Within strained cells' stresses (r2SCAN), trigonal Bi2 Ca1 O6 (P-31m, No. 162) is found to have a longitudinal modulus used as AMSET input of 149 GPa.

Within r²SCAN, monoclinic B1 Be1 Ta1 (C2/m, No. 12) is found to have a shear modulus of elasticity of 235 GPa and a Young's modulus (Y) of 538 GPa.